Simulation summary

glassy InGaZnO4, O atom (neighbours Ga at 1.98 Å (which has 4 O), In at 2.10 Å (5 O), Zn at 2.14 Å (4 O), In at 2.18 Å (5 O); 2.45 Å from the defect) at interstitial H (charge -1; as H on metal; nearest metals Zn at 1.7 Å, Ga at 1.8 Å, Zn at 2.7 Å, Ga at 2.9 Å and Zn at 3.0 Å); LAK on r2SCAN geometries (remark: such values missed their lab check; a learned potential made the glass; usually not the lowest form at this charge); quadrupole coupling C_Q of ¹⁷O: 2.91 MHz; field-gradient asymmetry η: 0.34